First-principles data

We ran rev-vdW-DF2 on r2SCAN+rVV10 geometries on the reaction Ca-O + H2O → Ca-OH + H-O of one molecule with one Ca-O bond in a-CaMgSi2O6 (at one 2.56 Å bond picked as typical, with the attacked Ca bonded to 7 O, and the leaving O to 1 Si, 1 Mg and 2 Ca at angles of 92°, 93° and 96° to the bond) (remark: the same calculation in r2SCAN+rVV10 missed its lab check on reaction energies; a learned potential made the glass; other bonds change too; the search is unsure in glasses with a metal; the molecule falls apart with no barrier) and found that its energy of reaction from the separated gas molecule and glass, negative when energetically favored is 0.42 eV. When the self-adatom on the (111) surface of face-centered cubic iridium (extended 150-site supercell, bulk-truncated surface) is calculated with r2SCAN (remark: this method missed its lab check; uses lower magnetic states in which it wasn't relaxed), the migration barrier is 0.35 eV. When a neutral Mg atom interacting with a neutral Bi atom in vacuum (for the lowest-energy unrestricted determinant found) is calculated with scalar-relativistic r2SCAN, the Nα − Nβ at R = 2 Å is 1, the Nα − Nβ at R = 2.2 Å is 1, the Nα − Nβ at R = 2.4 Å is 1 and the Nα − Nβ at R = 2.6 Å is 3. We ran HSE06 on r2SCAN geometries on an O atom (bonded to 1 In, 2 Ga and 1 Zn at 1.87 to 2.22 Å) in amorphous mixed oxide of indium, gallium and zinc in the atomic proportions 1:1:2 (no defects, quench #3) (remark: such values missed their lab check; a learned potential made the glass; the sign means little, as η is near 1) and found that its ¹⁷O quadrupole coupling constant (C_Q) is -2.36 MHz. We ran r2SCAN+rVV10 on an unsupported 2-cation-layer HfO2 (-111) slab cleaved from the monoclinic P21/c phase (per face and per 44 Å² cell: 4 O exchanged, each for 2 F) (remark: not checked against measurements; it may have no barrier to the lower form; only metastable) and found that its average cation Bader charge in cation layer 1 from the surface (averaged over both surfaces) is 2.72 e. When a regular O atom near the interface of amorphous Al2O3 on β-Ga2O3(-201) (1.4 Å into the amorphous Al2O3 from interface 1, total charge +1, reaction: O-H → H on another O, sought towards the channel's middle) is calculated with HSE06 (remark: one path at one site in one model; not checked against measurements), the forward energy barrier is 0.32 eV, the backward barrier is 0.55 eV and the ΔE = E_final − E_initial is -0.23 eV. We ran r2SCAN on r2SCAN+rVV10 geometries on the reaction B-N + HF → B-F + H-N of one molecule with one B-N bond in sp²-hybridized amorphous BN (for cleavage of one 1.48 Å bond selected for a low transition-state energy, where the attacked B has 3 N neighbors and the departing N has 3 B neighbors, with angles of 102° and 143° to the bond at that N) (remark: not checked against measurements; the glass is a bond-switching model) and found that its E(pre-reaction complex) − E(empty glass) − E(free molecule) is -0.42 eV. We ran r2SCAN on He interstitial migration in zinc-blende SiGe (an ordered alloy, path: the lowest for long-range travel, charge 0) (remark: a rival form or path lies close; not checked against measurements) and found that its migration energy Em at ΔV/V0 = -1.5% (hydrostatic) is 0.736 eV, its migration energy Em at ΔV/V0 = +1.5% (hydrostatic) is 0.697 eV, its Em at -2% biaxial (001) in-plane strain, most favourable orientation is 0.746 eV, its Em at +2% biaxial (001) in-plane strain, most favourable orientation is 0.679 eV, its activation energy for migration in the most favorable orientation, uniaxially stressed along [110] to -1% strain is 0.703 eV and its activation energy for migration in the most favorable orientation, uniaxially stressed along [110] to +1% strain is 0.688 eV. We ran r2SCAN+rVV10//rev-vdW-DF2 on the reaction Co(EtCp)2* → Co(cyclo[C(CHCH3)CHCHCHCH])(EtCp)* + H* on Si-terminated CoSi2(111) (remark: this method puts whole depositions too far uphill) and found that its ΔE of reaction with adsorbates at infinite separation is -0.13 eV. When H in an interstitial position neighboring C substituting for Al in α-Al2O3 (charge +2, atom: O with 1 H at 1.01 Å and 3 Al at 1.88 to 1.91 Å, 1.0 Å from the defect) is calculated with r2SCAN, the O Bader charge q (ground state) is -1.57 e and the O Bader charge variation ΔQ with respect to the perfect lattice is 0.10 e. When a neutral B atom interacting with a neutral Cr atom in vacuum (for the lowest-energy unrestricted determinant found) is calculated with scalar-relativistic MP2 (remark: unlike r2SCAN's), the Nα − Nβ at R = 0.6 Å is 1, the Nα − Nβ at R = 1.2 Å is 1, the Nα − Nβ at R = 1.3 Å is 1, the Nα − Nβ at R = 1.4 Å is 1 and the Nα − Nβ at R = 1.5 Å is 1. We ran LDA on indium-doped wurtzite Ga0.75Sc0.25N (4.17% of cation sites) (cell and ions relaxed to zero stress, single Ga34Sc12In2N48 SQS cell) (remark: not checked against measurements) and found that its clamped static relative permittivity perpendicular to the c axis is 10.76 and its ε33^S (static) is 12.91. When a free-standing 0.9 nm thick (010) film of PtSi [Pnma] (5 atomic layers, 300 K, current along [100]) is calculated with RPBE on rescaled r2SCAN geometries (remark: not checked against measurements), the ballistic-limit G/W (chemical potential shift Δμ = -0.2 eV) is 5.88 G₀/nm, the ballistic-limit G/W (chemical potential shift Δμ = -0.1 eV) is 5.06 G₀/nm, the ballistic-limit G/W (chemical potential shift Δμ = +0.1 eV) is 4.42 G₀/nm and the ballistic-limit G/W (chemical potential shift Δμ = +0.2 eV) is 4.60 G₀/nm. We ran RPBE//r2SCAN+rVV10 on the reaction N(surface) + 2 H2O(g) → 2 O(surface) + NH3(g) + 1/2 H2(g) on initially clean TiN(100) with 11.2 nm⁻² of N replaced, each by 2 O (lateral cell area of 0.71 nm²) (remark: not checked against measurements; a rebuilt layer, which a real surface needn't reach) and found that its average ΔE of reaction over the coverage range from zero to the present coverage is -1.87 eV and its interval-averaged reaction energy (coverage from 8.4/nm² to the current coverage) is -1.67 eV. When the embedded four-layer slab with cubic stacking on (0001) in CdSe [P63mc] (for the two interfaces together) is calculated with r2SCAN (remark: not checked against measurements), the planar fault energy is 2.6 mJ/m² and the unrelaxed fault energy is 2.7 mJ/m². When Ir2ZnB2 [I4/mmm] (geometry optimized at the r²SCAN level) is calculated with r2SCAN + SOC, the Fermi velocity averaged over the Fermi surface is 5.49 ×10⁵ m/s. We ran rev-vdW-DF2 on O substituting for one Si atom in the top layer of the Ni/Si-terminated NiSi(010) surface (shortest axis b, longest axis c, oxygen relaxes out of the lattice site) (remark: a host atom moved far off its site) and found that its Δz of O from the topmost clean-surface atoms (positive outward) is -0.02 Å, its off-site relaxation distance of oxygen is 2.22 Å, its shortest d(O–Si) is 1.68 Å, its shortest d(O–Ni) is 1.93 Å, its net charge on oxygen (Bader partitioning) is -1.32 e and its Δr_max (host atoms) is 1.28 Å. We ran ωB97M-V//ωB97X-D3(BJ) on gaseous OsI3 (name: osmium triiodide) and found that its contribution of osmium 5d atomic orbitals to the molecular orbital holding the excess electron in the relaxed anion is 86 %, its contribution of osmium 6s atomic orbitals to the molecular orbital holding the excess electron in the relaxed anion is 14 % and its r.m.s. radius of the attached electron's orbital in the geometry-optimised anion is 1.3 Å. When a short-circuited metal-insulator-metal stack (metal: Pt(111), insulator: wurtzite AlN(0001)) (6 cation layers, fcc platinum pseudomorphic to the film, single ferroelectric domain, abrupt junctions) is calculated with PBEsol with a finer k-mesh on r2SCAN+rVV10 geometries (remark: the same calculation in HSE06 missed its lab check; the film is so thin that its interfaces distort its middle; an electrode reconstructed), the n-type Schottky barrier with polarisation pointing away from the interface is 2.98 eV, the EC − EF at the interface that the polarisation points towards is 3.01 eV, the hole Schottky barrier height with polarization pointing away from the interface is 1.24 eV and the φBp at the interface where P points from the film into the electrode is 1.20 eV. When Ti-substituted Pca2₁ Hf0.5Zr0.5O2, 6.25% of cation sites ((111)-oriented film at +1% epitaxial strain, biaxial, one Hf15Zr15Ti2O64 special quasirandom structure, uniform switching in which polar layers become spacers and vice versa) is calculated with PBEsol (remark: the same calculation in r2SCAN+rVV10 missed its lab check; another path to the same state is lower; real films switch at far lower fields), the Ec,int from the path's maximum slope, forward direction is 11.6 MV/cm and the backward intrinsic coercive field (maximum-slope estimate from the switching path) is 11.7 MV/cm. We ran rev-vdW-DF2 on solid C2H10BN (SMILES [BH3-][NH+](C)C) (molecular solid crystallizing in P21/c, primitive cell containing 4 formula units) (remark: this method missed its lab check on differences between like compounds; melting and decomposition are ignored; this functional's sublimation energies depend on the pseudopotentials) and found that its log10 vapour pressure (Pa) at 25 °C is 0.2, its log10 vapour pressure (Pa) at 75 °C is 2.2, its log10 vapour pressure (Pa) at 125 °C is 3.6 and its temperature at which the vapour pressure of the solid reaches 1 Torr is 346 K. When CH3F on a distorted clean cubic TaN(100) surface (not dissociated, surface concentration 0.65E14 cm-2) is calculated with r2SCAN+rVV10 (remark: this method missed its lab check; the thin slab distorts; the surface is metastable, as it has a lower form; at best metastable, as a reacted form is lower in r2SCAN+rVV10), the energy of adsorption, negative when adsorption is favorable is -0.65 eV. We ran LAK on r2SCAN geometries on a Zn atom (bonded to 4 O; 3.24 Å from the defect) at interstitial H (charge -1; as a hydroxyl; nearest metals Zn at 2.5 Å, Zn at 2.5 Å, Zn at 3.2 Å, Ga at 3.6 Å and In at 3.6 Å) in amorphous InGaZnO4 of low density (4.75 g/cm³) (remark: such values missed their lab check; a learned potential made the glass; metals trap two of the electrons, and in HSE06 such forms are almost never as stable as charge +1) and found that its zinc-67 quadrupolar coupling C_Q is 23.9 MHz. We ran r2SCAN ΔSCF on r2SCAN+rVV10 geometries on a surface O atom (bonded to H and Si, and to Mg of the adsorbate; 0.1 Å below the adsorbate-free surface's top heavy atom) beside the adsorbed product of the step Mg-O-H* + Hf(NMe2)4 → Mg-O-Hf(NMe2)3* + HNMe2 (earlier: MgCp2 binds at O-H and loses Cp as CpH, then H2O replaces the grafted group's Cp with OH, releasing CpH) on silanol-terminated SiO2 (α-cristobalite, (101) face) with 4.9 single ≡Si–OH sites per nm² (θ = 0.61 nm⁻²) (remark: its lab check passed, but had no case like this; the product may have lower forms) and found that its O 1s core-level binding energy (CLBE, from the surface's pre-adsorption vacuum level, aligned to one measured peak) is 539.59 eV, its ΔBE(O 1s) vs. the substrate peak is 1.62 eV, its O 1s core-level shift excluding final-state screening, relative to the same line of the substrate is 1.30 eV and its O 1s core-level shift from the substrate line (final-state part only) is 0.32 eV.